crystal, system, theory, remark, result
"slab model of the orthorhombic Pbcn ZrO2 (111) surface (free-standing, 5 cation layers)", "planes indexed in a 5.0 Å × 5.6 Å × 5.2 Å cell, no surface passivation, after in-plane cell relaxation, using pre-relaxation areas", r²SCAN+rVV10, "not checked against measurements; the Pbcn crystal isn't quite a minimum; the film left that phase as it relaxed, and what it became depends on the search", "surface excess energy per unit area relative to the parent crystal, averaged over both sides 0.830 J m-2; ΔE vs. bulk monoclinic (P21/c) 392.1 meV per cation; abs. face-to-face vacuum-level offset 0.00 eV"
freestanding polar orthorhombic (Pmn2_1) HfO2 (011) slab with 5 cation layers, "orientation referred to a 3.4 Å × 5.1 Å × 3.8 Å cell, in-plane strain εxx = εyy = +1.5%, uncovered faces", LDA on r²SCAN+rVV10 geometries, not checked against measurements; includes the effect of the field from its faces' net charge, "surface excess energy per unit area, averaged over both sides and referenced to the equally strained crystal 1.395 J m-2; energy relative to the unstrained bulk monoclinic (P21/c) phase 521.9 meV per cation"
"free-standing Hf0.5Zr0.5O2 slab (parent phase: tetragonal P42/nmc, orientation: (100), cation layers: 8)", "indexing cell: 3.6 × 3.6 × 5.2 Å, cation order: alternating Hf/Zr planes, biaxial strain: -3%, adsorbates: none", LDA on r²SCAN+rVV10 geometries, "not checked against measurements; the film left that phase as it relaxed, and what it became depends on the search", "surface excess energy per unit area, averaged over both sides and referenced to the equally strained crystal 1.648 J m-2; energy relative to the unstrained bulk monoclinic (P21/c) phase 546.3 meV per cation; abs. face-to-face vacuum-level offset 0.17 eV"
a free-standing (0001) film of 2 cation layers cut from wurtzite (P63mc) AlN, "2×2 cell, with 3 × (OH⁻ added on the positive face and H⁺ added on the negative face) per 33 Å² cell, faces named by its polarization as cut", HSE06 on r²SCAN+rVV10 geometries, "not checked against measurements; the film left that phase as it relaxed, and what it became depends on the search; the phase may yet survive in DFT", "slab energy in excess of the bulk crystal and free H2O at 0 K, divided by the total area of both surfaces -0.142 J m-2; E_rel (refs. bulk P63mc WZ and free H2O, 0 K) -74.0 meV per cation"
"free-standing (112)-oriented anatase TiO2 film (I41/amd, 2 cation layers thick)", without adsorbed species, PBEsol on r²SCAN+rVV10 geometries, "not checked against measurements; the film left that phase as it relaxed, and what it became depends on the search", "surface excess energy per unit area relative to the parent crystal, averaged over both sides 0.636 J m-2; abs. face-to-face vacuum-level offset 0.00 eV"